formula; symmetry; system; theory; remark; result
gas-phase reaction P(NEt2)3 → P(NHEt)(NEt2)2 + C2H4; -; -; CCSD(T)//PBE0-D3(BJ); not checked against measurements; one-step activation enthalpy at 298 K 283.3 kJ mol⁻¹
Ru self-diffusion along the coincidence interface of Ru(0001) with Ti(0001); -; matched at 16:13 surface cells, rotated by 13.9°, Ti strained by 2.2% and 2.2%; r2SCAN; "this method missed its lab check; an idealized interface; metastable, as the host can rebuild around the defect"; "vacancy migration barrier along [2-1-10] (Ru vacancy) 1.34 eV; vacancy migration barrier along [01-10] (Ru vacancy) 1.34 eV; Ru SIA migration energy along [2-1-10] 0.63 eV; Ru SIA migration energy along [01-10] 0.63 eV"
bare NiSi(010), in the setting Pnma, whose b is the shortest axis; -; "surface Si atom (bonded to 4 Ni and Si, and to O of the adsorbate; level with the adsorbate-free surface's top heavy atom) beside reacted MoOCl4 (split into Cl3MoO (on Ni and Si) and Cl (on Si)), coverage 0.89 per nm²"; r²SCAN ΔSCF on r²SCAN+rVV10 geometries; "its lab check passed, but had no case like this; the thin slab distorts; the surface is metastable, as it has a lower form; other products may be lower"; "Si 2p3/2 BE (vs. E_F, one-point calibration to experiment) 99.81 eV; Si 2p3/2 binding energy shift relative to the substrate peak 0.24 eV; initial-state part of BE(Si 2p3/2) − BE(substrate Si 2p3/2) 0.03 eV; final-state (screening) contribution to the Si 2p3/2 binding energy shift from the substrate line 0.21 eV"
Ta_3 cluster on TiN(111) with NH at 100% of the next-layer N sites; -; lowest form found, including any reaction with the surface; r²SCAN+rVV10; "it reacts with the surface, and a lower structure may well be missing; an idealized termination"; "shortest Ta-Ta internuclear distance in the cluster 2.76 Å; distance to the nearest surface H atom 1.83 Å; net Bader charge of the cluster 5.13 e; net Hirshfeld spin moment of the cluster 0.8 μ_B; adhesion energy relative to the free cluster frozen in its supported geometry (positive = bound) 15.97 eV"
gaseous Ta(SiMe3)F4; -; name: tetrafluoro(trimethylsilyl)tantalum; ωB97M-V//ωB97X-D3(BJ); not checked against measurements; "first vertical ionization energy 9.57 eV; AIE (cation rearranges) 7.49 eV; VEA 0.58 eV; adiabatic electron affinity EA_ad 1.26 eV; negative-ion vertical detachment energy 2.05 eV"
YRe4Si2; P42/mnm; r2SCAN structure; r²SCAN + Boltzmann transport with a constant relaxation time; "this method missed its lab check on Hall coefficients for a constant mean free path; so anisotropic that a polycrystal's value can lie far from the mean"; "ordinary low-field Hall coefficient R_H for B ∥ a at 295 K (negative for electrons) 1.30 ×10⁻¹⁰ m³/C; low-field ordinary R_H (295 K, H ∥ c) 0.051 ×10⁻¹⁰ m³/C; ordinary ⟨R_H⟩ (295 K, B → 0, orientation average) 0.883 ×10⁻¹⁰ m³/C"
gas-phase reaction of Ru(CH2CHCHCH2)(CO)2 with NH3 giving the oxidative-addition product RuH(CH2CHCHCH2)(NH2)(CO)2; -; -; ωB97M-V//ωB97X-D3(BJ); "this method missed its lab check on transition metals' reaction enthalpies; a species has a lower, rearranged form"; "enthalpy of reaction at 298 K 31.9 kJ mol⁻¹; ΔG_r at 1 bar and 100 °C 88.4 kJ mol⁻¹; ΔG_r at 1 bar and 200 °C 103.3 kJ mol⁻¹; ΔG_r at 1 bar and 300 °C 117.9 kJ mol⁻¹; ΔG_r at 1 bar and 400 °C 132.3 kJ mol⁻¹"
SiCl2N(CH3)2(ads) → N(CH3)2(ads) + SiCl2(ads) on RhSi(011) with Si termination, MnP structure type, axes b < a < c; -; -; RPBE//rev-vdW-DF2; -; intrinsic activation energy of the surface step, from the adsorbed reactant 0.39 eV
dimer-reconstructed Si(100)-(2×1) surface with each dimer atom capped by one F; -; "etch step (*Si)2GeF2 + F2(g) → (*Si)GeF3 + *SiF (F2 breaking the Ge-Si back bond; once the site has reacted with 1 F2; Ge in place of the reacting Si atom), 1.18 nm² cell"; RPBE//r²SCAN+rVV10; "not checked against measurements; a ligand bridges two atoms, which the equation doesn't show; other bonds change too"; product energy with respect to the separated reactants -4.92 eV
the gas-phase reaction AsEtCl2 → AsCl2 + Et; -; -; r²SCAN-D4//PBE0-D3(BJ); -; bond dissociation enthalpy (BDE) at 298 K 230.3 kJ mol⁻¹
zinc-blende SiC; -; La substitutional on C; G₀W₀@r²SCAN + r²SCAN relaxation energies; "less sure for a partly filled d or f shell; an unsure finite-size correction; not converged with the cell's size; not checked against measurements"; "transition level ε(4+/3+) measured from the VBM 0.35 eV; transition level ε(3+/2+) measured from the VBM 1.05 eV"
wurtzite GaN with Mg on 12.5% of the cation sites and Ti on 12.5% of the cation sites; -; stress-free, one quasi-random Ga36Mg6Ti6N48 cell; HSE06; this method missed its lab check; calculated E_g (counting any defect levels) 2.80 eV
wurtzite GaN with Sc on 50% of the cation sites, with the dopants filling adjacent basal planes in turn; -; stress-free, Ga24Sc24N48 cell, uniform polarization reversal through the layered hexagonal structure; r²SCAN+rVV10; "this method missed its lab check; real films switch at far lower fields"; "intrinsic coercive field from the maximum slope of the switching path, forward 16.0 MV/cm; intrinsic coercive field from max. dE/dP along the path, backward switching 16.0 MV/cm"
non-crystalline silicon oxycarbide containing 9 atom % C but no H (simulation cell Si42C10O64); -; reaction Si-C + HF → Si-F + H-C of one molecule with one Si-C bond, at one 1.89 Å bond picked as typical, with the attacked Si bonded to 2 O and 2 C, and the leaving C to 4 Si at angles of 82°, 112° and 120° to the bond; r²SCAN on r²SCAN+rVV10 geometries; "the same calculation in r2SCAN+rVV10 missed its lab check on reaction energies; the glass is a bond-switching model"; Δ_rE relative to the infinitely separated molecule and glass, negative if exoergic -0.25 eV
an isolated pair of neutral K and Y atoms; -; lowest electronic state found, spin-unrestricted; scalar-relativistic r²SCAN; -; "number of spin-up minus spin-down electrons with the atoms 2.4 Å apart 2; number of spin-up minus spin-down electrons with the atoms 2.6 Å apart 2; number of spin-up minus spin-down electrons with the atoms 2.8 Å apart 2; number of spin-up minus spin-down electrons with the atoms 3 Å apart 2"
amorphous-phase HfSiO4; -; reaction Hf-O + H2O → Hf-OH + H-O of one molecule with one Hf-O bond, at one 1.87 Å bond picked for a low product, with the attacked Hf bonded to 6 O, and the leaving O to 2 Hf at an angle of 149° to the bond, in the product; r²SCAN+rVV10; "a learned potential made the glass; other bonds change too; the molecule splits at another bond first; the attacked bond doesn't fully break"; "distance between the attacked Hf and the leaving O 2.11 Å; r(Hf_attacked–O_molecule) 1.99 Å; distance between the O of the molecule and the transferred H 3.47 Å; distance between the leaving-group oxygen and the transferring hydrogen 0.97 Å"